Computed values

## bare Cu(111), Cl atom (in Cl2OP; bonded to P, and to Cu of the surface) of reacted POCl3 (split into Cl2OP (on Cu) and Cl (on Cu)), coverage 1.14 per nm²
r2SCAN ΔSCF on r2SCAN+rVV10 geometries results
remark: its lab check passed, but had no case like this; other products may be lower
Cl 2p3/2 XPS peak position on a Fermi-referenced binding-energy scale calibrated with one measured line: 198.76 eV